Computed values

Calculations on Al4ZnAs2Se4 (space group C222) with r²SCAN+rVV10 yield an enthalpy of formation of -0.83 eV/atom.
With HSE06+D3, we obtain for NiSnSi2As4 (space group I-42m) an enthalpy of formation of -0.04 eV/atom.
Calculations on BaLa2NiO5 (space group Immm) with r²SCAN+U yield an enthalpy of formation of -3.01 eV/atom.
With r²SCAN+U+rVV10, we obtain for LiTiV2F15 (space group R3c) an enthalpy of formation of -3.04 eV/atom.
With HSE06, we obtain for chalcopyrite BeSiAs2 an enthalpy of formation of -0.29 eV/atom.
With r²SCAN+U, we obtain for FeB4O7 (space group Cmcm) an enthalpy of formation of -2.46 eV/atom.
With r²SCAN+rVV10, we obtain for ZnTiN2 (space group Pm) an enthalpy of formation of -1.06 eV/atom.
With r²SCAN+rVV10, we obtain for TiPbO4 (space group Cmmm) an enthalpy of formation of -2.15 eV/atom.
Calculations on CoHPO3·H2O (space group Ama2) with r²SCAN+U+rVV10 yield an enthalpy of formation of -1.46 eV/atom.
Calculations on NbSeS (space group P-3m1) with r²SCAN+rVV10 yield an enthalpy of formation of -1.12 eV/atom.
With r²SCAN, we obtain for Y7NaC4 (space group P-6m2) (no spin) an enthalpy of formation of -0.33 eV/atom.
Calculations on Ti2GeSi3 (space group Amm2) with r²SCAN yield an enthalpy of formation of -0.50 eV/atom.